DFT results

Crystal, Space group, Functional, Hull distance [meV per atom], Crystal binding energy relative to isolated atoms [eV per atom], ρ [g cm⁻³], Formation energy with SOC [eV per atom]
Rb2PbBr6, Fm-3m, r²SCAN+rVV10, 32, 2.77, 4.65, -1.231